Simulation summary

We ran HSE06 on r2SCAN geometries on a Ga atom (bonded to 4 O; 3.58 Å from the defect) at interstitial H (charge -1; as H on metal; nearest metals Zn at 1.7 Å, In at 1.9 Å, Zn at 2.9 Å, In at 2.9 Å and In at 3.4 Å) in amorphous InGaZnO4 with a low mass density of 5.53 g cm⁻³ (remark: such values missed their lab check; a learned potential made the glass; usually not the lowest form at this charge) and found that its quadrupole interaction constant C_Q of the ⁷¹Ga nucleus is 5.1 MHz.